{"compound": "a shorted capacitor of polar (Pca21) Hf0.5Zr0.5O2 (111) between Ru(0001) electrodes", "system": "6 cation planes thick, ordered alloy, hcp Ru strained to fit the film, abrupt single-domain model, polarization counted from cubic fluorite, with 1/2 F added for each outermost cation at its top interface, polarized away from the top interface", "method": "RPBE on r2SCAN+rVV10 geometries", "remark": "not checked against measurements; includes any change in the interface's reconstruction", "energy change from the stoichiometric interface (relative to F2 at 0 K, uncorrected) [eV per F added]": -3.07}